Simulation summary

Crystal, Symmetry, System, Functional, Remark, Result
Cu2CdSiS2Se2, Fmm2, 1 GPa, mBEEF, -, volume per atom 20.6 Å3/atom
Ba4Ag, Pm-3m, -, PBEsol, without LO-TO splitting, highest phonon wavenumber at q = 0 (without LO–TO splitting) 113 cm^-1
CaZnPH, R-3m, -, N12, -, harmonic mean of the directional hole effective masses 0.295 mₑ
Rb2NaBaF6, Fm-3m, -, HSE06, -, volume per atom 20.7 Å3/atom
TiTa2Cr, P4/mmm, -, PBEsol, -, volume per atom 15.7 Å3/atom
V2Ru2Co3Pt, Fmmm, -, SevenNet-l3i5 (machine-learned potential), -, volume per atom 12.7 Å3/atom
Cs2CrF5, P4/mmm, -, HSE06, -, volume per atom 22.1 Å3/atom
K2PdH2, I4/mmm, -, DD-RSH-CAM, -, calculated energy gap 2.05 eV